{"formula": "AgAuF6", "sg": "R-3, rhombohedral", "xc": "hybrid DFT (HSE06)", "calculated widest gap near the Fermi level [eV]": 0.643, "calculated gap between filled and empty levels [eV]": 0.643}
{"formula": "Bi2SrLi4", "sg": "R-3m, rhombohedral", "case": "neutral Li-site vacancy (V_Li) (6-fold site), cell size N_atoms = 49", "xc": "TM", "calculated widest gap near the Fermi level [eV]": 0.494, "calculated gap between filled and empty levels [eV]": 0.000}
{"formula": "Cs2SeS2", "sg": "Cmc21", "case": "neutral Se vacancy, 40-atom cell", "xc": "hybrid DFT (HSE06)", "calculated widest gap near the Fermi level [eV]": 1.932, "calculated gap between filled and empty levels [eV]": 1.932}
{"formula": "PbGa2Br6", "sg": "R3, rhombohedral", "xc": "HSE06+D3(BJ)", "calculated widest gap near the Fermi level [eV]": 3.409, "calculated gap between filled and empty levels [eV]": 3.409}